Formula	Space group	System	Method	Result
(101̄1)-oriented AlB2-type yttrium diboride surface	-	-	r²SCAN	surface formation energy 1.80 J m⁻²
Hg-1212	P4/mmm	-	r²SCAN	highest magnetic moment on any atom 0.47 μ_B; net magnetization 0.00 T; energetic preference for ferromagnetism over the lowest-lying alternative ordering -43 meV per magnetic atom
Pr2CdSi2	P4/mbm	(221) surface	r²SCAN	surface formation energy 1.15 J m⁻²
HgBeTe₂	I4̄2d	-	HSE	volume 27.9 A^3/atom